First-principles data

formula & space group & functional & result \\
\hline
BaSnTeO6 & P312 & r²SCAN & Te-site V$_{zz}$ 2.09 ×10²¹ V/m²; electric field gradient asymmetry η at the tellurium nucleus 0.00; O-site V$_{zz}$ 10.3 ×10²¹ V/m²; electric field gradient asymmetry η at the oxygen nucleus 0.66; magnitude of the O quadrupole coupling constant 6.37 MHz; maximum oxygen nuclear quadrupole resonance (NQR) frequency 1.78 MHz \\
SrLaAuSeS$_2$ & #63 & r2SCAN+rVV10 & Sr-site V$_{zz}$ -3.00 ×10²¹ V/m²; electric field gradient asymmetry η at the strontium nucleus 0.46; magnitude of the Sr quadrupole coupling constant 22.1 MHz; maximum strontium nuclear quadrupole resonance (NQR) frequency 3.63 MHz; La-site V$_{zz}$ 3.75 ×10²¹ V/m²; electric field gradient asymmetry η at the lanthanum nucleus 0.51 \\
LaSc$_2$Co$_9$ & #166 & r²SCAN & La-site V$_{zz}$ 6.16 ×10²¹ V/m²; electric field gradient asymmetry η at the lanthanum nucleus 0.00; magnitude of the La quadrupole coupling constant 30.7 MHz; maximum lanthanum nuclear quadrupole resonance (NQR) frequency 6.58 MHz; Sc-site V$_{zz}$ 0.59 ×10²¹ V/m²; electric field gradient asymmetry η at the scandium nucleus 0.00 \\
C6H7BrClN & Pca21 & r2SCAN+rVV10 & N-site V$_{zz}$ 2.35 ×10²¹ V/m²; electric field gradient asymmetry η at the nitrogen nucleus 0.14; magnitude of the N quadrupole coupling constant 1.16 MHz; maximum nitrogen nuclear quadrupole resonance (NQR) frequency 0.913 MHz; Br-site V$_{zz}$ -8.99 ×10²¹ V/m²; electric field gradient asymmetry η at the bromine nucleus 0.76 \\
LaRhPdSn & P-6m2 & r²SCAN & Sn-site V$_{zz}$ 16.8 ×10²¹ V/m²; electric field gradient asymmetry η at the tin nucleus 0.00 \\
Co$_6$Ge$_2$P & #189 & r²SCAN & Ge-site V$_{zz}$ 6.63 ×10²¹ V/m²; electric field gradient asymmetry η at the germanium nucleus 0.23; magnitude of the Ge quadrupole coupling constant 31.4 MHz; maximum germanium nuclear quadrupole resonance (NQR) frequency 5.21 MHz; P-site V$_{zz}$ -2.32 ×10²¹ V/m²; electric field gradient asymmetry η at the phosphorus nucleus 0.10 \\
Sr$_2$ZnRhO$_6$ & #148 & r²SCAN & Sr-site V$_{zz}$ 2.41 ×10²¹ V/m²; electric field gradient asymmetry η at the strontium nucleus 0.08; magnitude of the Sr quadrupole coupling constant 17.8 MHz; maximum strontium nuclear quadrupole resonance (NQR) frequency 2.96 MHz; Zn-site V$_{zz}$ 0.50 ×10²¹ V/m²; electric field gradient asymmetry η at the zinc nucleus 0.30 \\
Sr$_2$Cu$_2$CoO$_2$S$_2$ & #139 & r²SCAN & Sr-site V$_{zz}$ 0.85 ×10²¹ V/m²; electric field gradient asymmetry η at the strontium nucleus 0.72; magnitude of the Sr quadrupole coupling constant 6.28 MHz; maximum strontium nuclear quadrupole resonance (NQR) frequency 1.00 MHz; Cu-site V$_{zz}$ 0.41 ×10²¹ V/m²; electric field gradient asymmetry η at the copper nucleus 0.02 \\
HfTiMoAl & #99 & r²SCAN & Al-site V$_{zz}$ -1.27 ×10²¹ V/m²; electric field gradient asymmetry η at the aluminum nucleus 0.00; magnitude of the Al quadrupole coupling constant 4.51 MHz; maximum aluminum nuclear quadrupole resonance (NQR) frequency 1.35 MHz \\
Y$_2$ScIn & #11 & r²SCAN & Sc-site V$_{zz}$ 0.72 ×10²¹ V/m²; electric field gradient asymmetry η at the scandium nucleus 0.71; magnitude of the Sc quadrupole coupling constant 3.85 MHz; maximum scandium nuclear quadrupole resonance (NQR) frequency 0.781 MHz; In-site V$_{zz}$ 1.73 ×10²¹ V/m²; electric field gradient asymmetry η at the indium nucleus 0.19 \\
Sr$_7$CaCo$_4$Fe$_4$O$_{24}$ & #160 & r2SCAN+U & Ca-site V$_{zz}$ 0.04 ×10²¹ V/m²; electric field gradient asymmetry η at the calcium nucleus 0.00; magnitude of the Ca quadrupole coupling constant 0.042 MHz; maximum calcium nuclear quadrupole resonance (NQR) frequency 0.009 MHz \\
Co2PdSe4 & Fd-3m & r²SCAN & Co-site V$_{zz}$ -1.11 ×10²¹ V/m²; electric field gradient asymmetry η at the cobalt nucleus 0.00; magnitude of the Co quadrupole coupling constant 11.2 MHz; maximum cobalt nuclear quadrupole resonance (NQR) frequency 2.41 MHz; Pd-site V$_{zz}$ 0.00 ×10²¹ V/m²; Se-site V$_{zz}$ 6.69 ×10²¹ V/m² \\
Nb$_6$MnFe & #139 & r²SCAN & Mn-site V$_{zz}$ -2.57 ×10²¹ V/m²; electric field gradient asymmetry η at the manganese nucleus 0.00; magnitude of the Mn quadrupole coupling constant 20.5 MHz; maximum manganese nuclear quadrupole resonance (NQR) frequency 6.16 MHz; Fe-site V$_{zz}$ -3.40 ×10²¹ V/m²; electric field gradient asymmetry η at the iron nucleus 0.00 \\
CsCuScS$_3$ & #63 & r²SCAN & Cs-site V$_{zz}$ 9.47 ×10²¹ V/m²; electric field gradient asymmetry η at the cesium nucleus 0.35; magnitude of the Cs quadrupole coupling constant 0.786 MHz; maximum cesium nuclear quadrupole resonance (NQR) frequency 0.166 MHz; Cu-site V$_{zz}$ 4.32 ×10²¹ V/m²; electric field gradient asymmetry η at the copper nucleus 0.51 \\
Ca$_7$Pd$_4$Sn$_{13}$ & #83 & r²SCAN & Pd-site V$_{zz}$ -3.53 ×10²¹ V/m²; electric field gradient asymmetry η at the palladium nucleus 0.18; magnitude of the Pd quadrupole coupling constant 56.3 MHz; maximum palladium nuclear quadrupole resonance (NQR) frequency 16.8 MHz \\
MnAs$_2$O$_6$ & #162 & r2SCAN+U & Mn-site V$_{zz}$ -1.82 ×10²¹ V/m²; electric field gradient asymmetry η at the manganese nucleus 0.00; magnitude of the Mn quadrupole coupling constant 14.5 MHz; maximum manganese nuclear quadrupole resonance (NQR) frequency 4.35 MHz; As-site V$_{zz}$ 1.85 ×10²¹ V/m²; electric field gradient asymmetry η at the arsenic nucleus 0.00 \\
TiTeSe & C2/m & r2SCAN+rVV10 & Se-site V$_{zz}$ 2.95 ×10²¹ V/m²; electric field gradient asymmetry η at the selenium nucleus 0.88 \\
Y$_2$Co$_2$Ga & #71 & r²SCAN & Ga-site V$_{zz}$ 7.12 ×10²¹ V/m²; electric field gradient asymmetry η at the gallium nucleus 0.51; magnitude of the Ga quadrupole coupling constant 29.4 MHz; maximum gallium nuclear quadrupole resonance (NQR) frequency 15.3 MHz \\
MnNiPdAl & I-4m2 & r²SCAN & Mn-site V$_{zz}$ -0.25 ×10²¹ V/m²; electric field gradient asymmetry η at the manganese nucleus 0.00; magnitude of the Mn quadrupole coupling constant 2.00 MHz; maximum manganese nuclear quadrupole resonance (NQR) frequency 0.600 MHz; Ni-site V$_{zz}$ -1.46 ×10²¹ V/m²; electric field gradient asymmetry η at the nickel nucleus 0.00 \\
Sr$_2$Sn$_2$As$_2$P & #12 & r2SCAN+rVV10 & As-site V$_{zz}$ -16.6 ×10²¹ V/m²; electric field gradient asymmetry η at the arsenic nucleus 0.42; magnitude of the As quadrupole coupling constant 125 MHz; maximum arsenic nuclear quadrupole resonance (NQR) frequency 64.3 MHz; P-site V$_{zz}$ 12.6 ×10²¹ V/m²; electric field gradient asymmetry η at the phosphorus nucleus 0.12 \\
cordierite (Mg$_2$Al$_4$Si$_5$O$_{18}$) & - & r²SCAN & Mg-site V$_{zz}$ 1.07 ×10²¹ V/m²; electric field gradient asymmetry η at the magnesium nucleus 0.36; magnitude of the Mg quadrupole coupling constant 5.14 MHz; maximum magnesium nuclear quadrupole resonance (NQR) frequency 1.50 MHz \\
Ca2GaSi & P21/m & r²SCAN & Ga-site V$_{zz}$ -1.84 ×10²¹ V/m²; electric field gradient asymmetry η at the gallium nucleus 0.55; magnitude of the Ga quadrupole coupling constant 7.61 MHz; maximum gallium nuclear quadrupole resonance (NQR) frequency 4.00 MHz; Si-site V$_{zz}$ 0.62 ×10²¹ V/m²; electric field gradient asymmetry η at the silicon nucleus 0.34 \\
PdPb2 & I4/mcm & r²SCAN & Pd-site V$_{zz}$ -4.54 ×10²¹ V/m²; electric field gradient asymmetry η at the palladium nucleus 0.00; magnitude of the Pd quadrupole coupling constant 72.4 MHz; maximum palladium nuclear quadrupole resonance (NQR) frequency 21.7 MHz; Pb-site V$_{zz}$ -11.1 ×10²¹ V/m²; electric field gradient asymmetry η at the lead nucleus 1 \\
TiMnCu4Zn2 & P4/mmm & r²SCAN & Ti-site V$_{zz}$ -1.33 ×10²¹ V/m²; electric field gradient asymmetry η at the titanium nucleus 0.00; magnitude of the Ti quadrupole coupling constant 7.95 MHz; maximum titanium nuclear quadrupole resonance (NQR) frequency 1.70 MHz; Mn-site V$_{zz}$ 0.16 ×10²¹ V/m²; electric field gradient asymmetry η at the manganese nucleus 0.00 \\
Sc$_2$MgCu$_2$Au$_2$Al & #115 & r²SCAN & Mg-site V$_{zz}$ -0.32 ×10²¹ V/m²; electric field gradient asymmetry η at the magnesium nucleus 0.00; magnitude of the Mg quadrupole coupling constant 1.54 MHz; maximum magnesium nuclear quadrupole resonance (NQR) frequency 0.462 MHz; Cu-site V$_{zz}$ 1.10 ×10²¹ V/m²; electric field gradient asymmetry η at the copper nucleus 0.80 \\
K$_4$NaPa$_3$Se$_8$ & #166 & r2SCAN+rVV10 & Na-site V$_{zz}$ 0.17 ×10²¹ V/m²; electric field gradient asymmetry η at the sodium nucleus 0.00; magnitude of the Na quadrupole coupling constant 0.438 MHz; maximum sodium nuclear quadrupole resonance (NQR) frequency 0.219 MHz \\
Ti$_2$NbC$_3$ & #62 & r²SCAN & Nb-site V$_{zz}$ 0.81 ×10²¹ V/m²; electric field gradient asymmetry η at the niobium nucleus 0.05; magnitude of the Nb quadrupole coupling constant 6.27 MHz; maximum niobium nuclear quadrupole resonance (NQR) frequency 1.04 MHz \\
YZrMn$_4$Ge$_4$ & #123 & r²SCAN & Mn-site V$_{zz}$ 0.57 ×10²¹ V/m²; electric field gradient asymmetry η at the manganese nucleus 0.01; magnitude of the Mn quadrupole coupling constant 4.58 MHz; maximum manganese nuclear quadrupole resonance (NQR) frequency 1.38 MHz \\
Cu2HgSnS4 & Pmn21 & r²SCAN & Cu-site V$_{zz}$ -0.91 ×10²¹ V/m²; electric field gradient asymmetry η at the copper nucleus 0.96; magnitude of the Cu quadrupole coupling constant 4.84 MHz; maximum copper nuclear quadrupole resonance (NQR) frequency 2.77 MHz; Sn-site V$_{zz}$ 1.20 ×10²¹ V/m²; electric field gradient asymmetry η at the tin nucleus 0.98 \\
InSiTe & #166 & r2SCAN+rVV10 & Te-site V$_{zz}$ -1.07 ×10²¹ V/m²; electric field gradient asymmetry η at the tellurium nucleus 0.00 \\
Ba$_4$Bi$_3$ScO$_{12}$ & #229 & r²SCAN & Ba-site V$_{zz}$ -3.96 ×10²¹ V/m²; electric field gradient asymmetry η at the barium nucleus 0.00; magnitude of the Ba quadrupole coupling constant 22.6 MHz; maximum barium nuclear quadrupole resonance (NQR) frequency 11.3 MHz; Bi-site V$_{zz}$ -13.3 ×10²¹ V/m²; electric field gradient asymmetry η at the bismuth nucleus 0.00 \\
Pd$_5$Cu$_4$Ag & #123 & r²SCAN & Ag-site V$_{zz}$ -0.41 ×10²¹ V/m²; electric field gradient asymmetry η at the silver nucleus 0.00 \\